- hexagonal Al3 Cu1 Ti2 (P63/mmc, hexagonal): r2SCAN (remark: doubtful) arithmetic mean of the Voigt and Reuss shear moduli 94.58 GPa, Hill-averaged Young's modulus 227.3 GPa, elastic tensor component C11 255.1 GPa, elastic tensor component C12 57.84 GPa, elastic tensor component C13 62.74 GPa, elastic tensor component C33 266.2 GPa
- orthorhombic Ag2 Cl3 Cs1 (Cmcm, orthorhombic): SevenNet-l3i5 (machine-learned potential) arithmetic mean of the Voigt and Reuss shear moduli 4.16 GPa, Hill-averaged Young's modulus 10.73 GPa, Γ-point frequency of the computational cell's topmost phonon branch 224.7 1/cm, ν_VRH 0.288, aggregate compressional wave velocity V_P 1.936 km/s, speed of sound (shear waves, polycrystal) 1.056 km/s
- orthorhombic Fe1 Ni2 Pt4 (Immm, orthorhombic): SevenNet-0 (machine-learned potential) arithmetic mean of the Voigt and Reuss shear moduli 63.45 GPa, Hill-averaged Young's modulus 173.5 GPa, Γ-point frequency of the computational cell's topmost phonon branch 193.7 1/cm, alloy formation enthalpy from the Immm parent compounds FeNi6 and FePt6 -82.11 meV per atom, ν_VRH 0.367, aggregate compressional wave velocity V_P 4.294 km/s
- YHfCoAs2 (P63mc): PET-OMat-S+D3(BJ) (machine-learned potential) arithmetic mean of the Voigt and Reuss shear moduli 70.98 GPa, Hill-averaged Young's modulus 178.6 GPa, elastic tensor component C11 224.4 GPa, elastic tensor component C12 105.9 GPa, elastic tensor component C13 68.96 GPa, elastic tensor component C33 185.2 GPa